monoclinic GaYN₂ in P2/m was studied in r²SCAN+D3(BJ)-ATM, where its mean electronic relative permittivity equals 8.639 and its long-wavelength refractive index (mean over directions) equals 2.939.

BaZnGe in P63/mmc (+2.4% biaxial strain in the (0001) plane) was studied in r²SCAN, where its density of states within about 0.2 eV of the Fermi level equals 0.129 states/eV per atom, its energy relative to the unstrained cell equals 8.867 meV/atom and its mean in-plane stress, positive in tension equals 2.173 GPa.